Calculated properties

We ran r²SCAN on Cu at the Ni position (Cu_Ni) in tetragonal FeNiAl2 [P4/mmm] (on 1 of 8 sublattice sites) and found that its substitution energy E_sub is 0.72 eV.
When monoclinic Rb2CaZn2Se3S [Cm] is calculated with HSE06, the Debye temperature ΘD from the average sound velocity is 215.4 K.
When Ni at the Pd position (Ni_Pd) (4-fold site) in tetragonal Pd3Te4 [I41/amd] (on 1 of 12 sublattice sites) is calculated with r²SCAN, the substitution energy E_sub is 0.42 eV.
When N at the O position (N_O) (next to 1 Cd and 5 Mg) in orthorhombic ordered Mg0.75Cd0.25O [Cmmm] (on 1 of 16 sublattice sites) is calculated with HISS, the calculated largest eigenvalue gap in the neighborhood of the Fermi level is 2.849 eV, the calculated HOMO-LUMO energy gap ΔEHL is 2.849 eV, the net spin magnetization integrated over the cell is 1 Bohr magnetons and the largest local spin magnetic moment μ_spin is 0.666 Bohr magnetons.